With r²SCAN, we obtain for ScMnRu (space group Imma) an interband ε2 at 0.5 eV of 73, an interband ε2 at 0.75 eV of 49, an interband ε2 at 1 eV of 37, an interband ε2 at 1.25 eV of 34, an interband ε2 at 1.5 eV of 32 and an interband ε2 at 2 eV of 24.

With r²SCAN, we obtain for CaAgCuF6 (space group P-31c) an E_above_hull of 65 meV/atom, a cohesive energy (E_coh) of 3.99 eV/atom and a density of 4.34 g cm⁻³.

Calculations on CuGaW2O8 (space group C2/c) with r²SCAN yield an E_form of -2.02 eV/atom.

Calculations on LaCrUO6 (space group P-31c) with r2SCAN+U yield a number of 5d electrons per lanthanum atom in filled states of 1.0, an occupied La 5d band center relative to the valence band maximum of -3.46 eV, a number of 4f electrons per lanthanum atom in filled states of 0.2, an occupied La 4f band center relative to the valence band maximum of -2.47 eV, a number of 3d electrons per chromium atom in filled states of 4.1 and an occupied Cr 3d band center relative to the valence band maximum of -2.11 eV.